Calculated properties

Calculations on CsLuTi2O6 [Amm2] (at 1.5 GPa) with DFT-r2SCAN yield a harmonic mean of the directional hole effective masses of 1.527 m₀.
With r2SCAN+D4, we obtain for monoclinic ordered BiSbSe$_{1.5}$Te$_{1.5}$ [Cm, monoclinic] a harmonic mean of the directional hole effective masses of 0.093 m₀.